Calculated properties

DFT-PBEsol gives BaMgCu2 [P6_3/mmc, No. 194] an energy of formation of -0.02 eV/atom. DFT (LDA) gives the (100) CaMgZn2Al surface [I-4m2, No. 119] (10.5 Å film) a density of states within about 0.2 eV of the Fermi level of 0.563 states/eV per atom. Experiment gives AlN (P63mc) a refractive index of 2.2 (wurtzite, 300 K). DFT-HSE06 gives AlN an onset of strong absorption (10 per μm) of 6.739 eV, a reflectance at 589 nm of 11.27 %, a refractive index at 589 nm of 2.011, an extinction coefficient at 589 nm of 0.000, a refractive index at 193 nm of 2.494 and an extinction coefficient at 193 nm of 0.124. DFT (LDA) predicts that a 2D form of Hf2ZrS4Se2 [Cm, No. 8] (1 layer) (remark: doubtful) has a mean electron mass of 0.38 m_e.